compound	case	method	remark	result
reaction Ru(tmm)(CO)3* + O* → Ru(tmm)(CO)2* + CO2* on Ru(0001)	tmm: trimethylenemethane	rev-vdW-DF2	this method puts whole depositions too far uphill	reaction energy (each species adsorbed separately) 0.60 eV
decomposition of surface-bound CH2OH to surface-bound HCHO and hydrogen adatom on Mo(110)	-	rev-vdW-DF2	not checked against measurements	reaction energy (each species adsorbed separately) -1.24 eV
amorphous SiO2 with 4.1 F per nm²	reaction MoCl5 → MoCl4* + Cl* (opening one of the surface's Si-O bonds), 1.45 nm² cell	optB88-vdW//r2SCAN+rVV10	not checked against measurements; one patch of a glass that a learned potential made; the slab has a lower form	reaction energy (from the separated reactants to the adsorbed products) -0.61 eV